Simulation summary

We ran DFT-r2SCAN on ZrPd2Au (Pmmn, #59) and found that its permittivity at 633 nm (ε1) is 11 and its permittivity at 633 nm (ε2) is 19. When Nb3MoMn2 (P4/mmm, #123) is calculated with DFT-r2SCAN, the permittivity at 633 nm (ε1) is -2.6 and the permittivity at 633 nm (ε2) is 28. When ZrRh2Zn (P4/mmm, #123) is calculated with DFT-r2SCAN, the permittivity at 633 nm (ε1) is 11 and the permittivity at 633 nm (ε2) is 27. When Y4PtZn3 (P4/mmm, #123) is calculated with DFT-r2SCAN, the permittivity at 633 nm (ε1) is -1.5 and the permittivity at 633 nm (ε2) is 15. We ran DFT-r2SCAN on Ca2MgPt2Al3 (Cm, #8) and found that its permittivity at 633 nm (ε1) is -7.2 and its permittivity at 633 nm (ε2) is 9.6. When Fe2Ir3Zn (P4/mmm, #123) is calculated with DFT-r2SCAN, the permittivity at 633 nm (ε1) is 11 and the permittivity at 633 nm (ε2) is 29. We ran DFT-r2SCAN on Ba2Au4Ga3Bi (P-4m2, #115) and found that its permittivity at 633 nm (ε1) is -8.7 and its permittivity at 633 nm (ε2) is 20. When ZnMnN (R3m, #160) is calculated with DFT-r2SCAN, the permittivity at 633 nm (ε1) is 5.2 and the permittivity at 633 nm (ε2) is 16. When ZnGa4Al2 (P21/m, #11) is calculated with DFT-r2SCAN, the permittivity at 633 nm (ε1) is -47 and the permittivity at 633 nm (ε2) is 32. We ran DFT-r2SCAN on Mg2Ag8In (Imm2, #44) and found that its permittivity at 633 nm (ε1) is -20 and its permittivity at 633 nm (ε2) is 6.3. We ran DFT-r2SCAN on Ti6CoNi2 (Amm2, #38) and found that its permittivity at 633 nm (ε1) is 8.4 and its permittivity at 633 nm (ε2) is 23. We ran DFT-r2SCAN on W3Rh5 (Cmmm, #65) and found that its permittivity at 633 nm (ε1) is -6.1 and its permittivity at 633 nm (ε2) is 42. When Mo2Fe3Ge (R-3m) is calculated with DFT-r2SCAN, the permittivity at 633 nm (ε1) is 1.3 and the permittivity at 633 nm (ε2) is 27. When Sr3Al2Ge2 (Immm, #71) is calculated with DFT-r2SCAN, the permittivity at 633 nm (ε1) is 11 and the permittivity at 633 nm (ε2) is 14. When Y3RhIr2ZnSn2 (Amm2, #38) is calculated with DFT-r2SCAN, the permittivity at 633 nm (ε1) is 1.1 and the permittivity at 633 nm (ε2) is 14. We ran DFT-r2SCAN on HfZrZn2Ga2 (P-3m1, #164) and found that its permittivity at 633 nm (ε1) is 4.2 and its permittivity at 633 nm (ε2) is 21.